Simulation summary

2H-WSe₂, shear strain of +3% between the [11̄00] and [0001] directions
functional: PBE
remark: doubtful
CBM effective mass: 0.44 m₀

InGaSSe, sheet
functional: PBEsol
CBM effective mass: 0.21 m₀

strontium hafnium oxide SrHfO₃ (space group No. 221), at p = 20 GPa
functional: GLLB-SC
CBM effective mass: 0.52 m₀

barium zirconium lead oxide Ba₂ZrPbO₆ (space group No. 123), uniaxial [001] strain of -3%
functional: PBEsol
CBM effective mass: 0.23 m₀